Simulation summary

Compound	Symmetry	Case	Theory	Remark	Softest optical mode frequency at q = 0 (negative if unstable) [cm^-1]
MnAsS	Pnma, No. 62	-	MACE-MPA-0 (machine-learned potential)	not the ground state	39.36
MnCo3Ni	R3m, No. 160	-	PET-OMat-S (machine-learned potential)	-	91.63
PbSn2SSe2	P-3m1	-3.6% biaxial strain in the (11-20) plane	RPBE	-	-38.45
Te-I	-	-2.25% uniaxial strain along [11-20]	PBE	-	79.46
SnSi4C5	I-4m2	-	PBEsol	-	139.0
Al2NP	P3m1, No. 156	+1% biaxial strain in the (0001) plane	PET-MAD-S 1.6 (machine-learned potential)	-	170.7
Sc2AlN3	P-3m1, No. 164	-	LDA	-	190.8
Cs4Si3Se3	Fmm2, No. 42	-	PET-OMAD-S (machine-learned potential)	-	-33.78